Simulation summary

parallel bilayer of PtSe2 on HfSe2 with its upper layer shifted 7/12 of the cell's long diagonal from AbC CaB stacking, sites lettered from the bottom, anions in capitals, strained to a common lattice, AbC AbC is at 1/3
functional: r2SCAN+rVV10
remark: not checked against measurements
total energy referenced to the AbC AbC stacking order: 24.66 meV per unit cell
distance from the top atomic plane of the lower layer to the bottom atomic plane of the upper layer: 3.239 Å
ΔV (top vacuum − bottom vacuum): -24.9 mV